compound & case & method & remark & reactive adsorption energy relative to the gas-phase molecule (negative = exothermic) [eV] \\
\hline
O$_3$ on an amorphous SiO$_2$ surface with an Si-CH$_3$ density of 4.1 nm⁻² & coverage 0.69 per nm², reacted: split into CH3O (with CH3 from the surface, unbound) and O2 (on C and Si), 1 O-O bond opened & RPBE-D3//r2SCAN+rVV10 & not checked against measurements; one small patch, and a learned potential made the glass; other products may be lower & -4.51 \\
SiCl$_2$ on clean NiSi(010) (Pnma setting, b the shortest axis) & coverage 0.89 per nm², reacted: split into SiCl (on Ni and Si) and Cl (on Si), 1 Si-Cl bond opened & rev-vdW-DF2 & not checked against measurements; the thin slab distorts; the surface is metastable, as it has a lower form; other products may be lower & -3.08 \\
NO adsorbed on F-terminated Si(100)-(2×1) with one F per dimer atom & coverage 0.85 per nm², reacted: its N on 2 Si, its O on 1 Si, inserted into a surface bond, and in the surface 2 Si-Si bonds opened & HSE06-D3//r2SCAN+rVV10 & not checked against measurements; other products may be lower & -1.76 \\
B$_2$H$_6$-adsorbed hydroxylated m-HfO$_2$ ($\bar{1}$11) surface, 2.3 bridging and 2.3 terminal OH groups/nm² & coverage 0.76 per nm², reacted: 1 of its B on 1 O, 2 of its H on 1 Hf, rearranged, and in the adsorbate 1 B-H bond opened & RPBE-D3//r2SCAN+rVV10 & not checked against measurements; other products may be lower & -0.97 \\
AlCl3 adsorbed on bare Ru(0001) & coverage 0.99 per nm², reacted: split into AlCl2 (on Ru) and Cl (on Ru), 1 Al-Cl bond opened & vdW-DF2 & the same calculation in r2SCAN+rVV10 missed its lab check; counts from the monomer, though the vapour can be largely dimers; other products may be lower & -1.66 \\
H$_2$S on the clean SrO-terminated tetragonal SrTiO$_3$(001) surface & coverage 0.83 per nm², reacted: split into SH (on Sr) and H (on O), 1 S-H bond opened & rev-vdW-DF2//r2SCAN+rVV10 & not checked against measurements; the real surface's reconstruction is left out; other products may be lower & -1.76 \\
AlCl3 adsorbed on GaN(0001) with 3/4 ML F (three F per four top Ga atoms) & coverage 0.95 per nm², reacted: split into AlCl2 (on F and Ga) and Cl (on Ga), 1 Al-Cl bond opened & HSE06-D3//r2SCAN+rVV10 & not checked against measurements; the slab has an unscreened polarization field; counts from the monomer, though the vapour can be largely dimers; other products may be lower & -4.06 \\
Sn(OtBu)4 adsorbed on bare Cu(111) & coverage 0.67 per nm², reacted: split into SnC12H27O3 (on Cu) and C4H9O (on Cu), 1 Sn-O bond opened & vdW-DF2 & the same calculation in r2SCAN+rVV10 missed its lab check; other products may be lower & -2.19 \\
NF$_3$ on the clean bixbyite Y$_2$O$_3$(111) surface & coverage 0.52 per nm², reacted: split into NOF (with O from the surface, on Y) and 2 × F (on Y), 2 F-N bonds opened & r2SCAN+rVV10 & not checked against measurements; other products may be lower & -6.41 \\
BuSH adsorbed on bare Co(0001) & coverage 1.19 per nm², reacted: split into C4H9S (on Co) and H (on Co), 1 S-H bond opened & rev-vdW-DF2 & the same calculation in r2SCAN+rVV10 missed its lab check; other products may be lower & -2.46 \\
acetic acid adsorbed on hydroxylated hexagonal La2O3(0001), with 10.0 OH per nm² & coverage 0.83 per nm², reacted: split into C2H3O2 (on La) and H (on O), 1 O-H bond opened & ωB97M-V//r2SCAN+rVV10 & not checked against measurements; one of several forms of this termination; the surface is metastable, as it has a lower form; other products may be lower & -1.90 \\
HCOOH adsorbate on the clean (110) face of rutile-structured TiO$_2$ & coverage 0.87 per nm², reacted: split into CHO2 (on Ti) and H (on O), 1 O-H bond opened & ωB97M-V//r2SCAN+rVV10 & depends on the slab's thickness; other products may be lower & -2.27 \\